ωB97M-V//r2SCAN+rVV10 with a CCSD(T) cluster correction run on α-cristobalite SiO2(101) with single silanols (one OH per surface Si) at 4.9 per nm², reaction O-SiMe3* + OH → O-SiMe2(OH)* + Me (ligand's substitution by a radical; following O-H* + SiMe3(NMe2) → O-SiMe3* + HNMe2; the grafted Si is bonded to one O of the surface), 1.63 nm² cell (remark: not checked against measurements) finished: adsorption energy before reaction, E(adsorbed) − E(separated) = -0.22 eV